* CoCu5Sn6 in R-3: PET-OMat-S (machine-learned potential) lowest optical phonon at the zone centre (negative if imaginary) 69.98 cm⁻¹
* ZnCa₃O in R3̄m, No. 166, chlorine substituting for oxygen (ClO), 1/7 substitution: DFT (r2SCAN) lattice constant a 6.899 Å, lattice constant c 8.452 Å, mean distance from the doped site to its 6 nearest neighbours 2.671 Å, change in volume per atom 4.793 %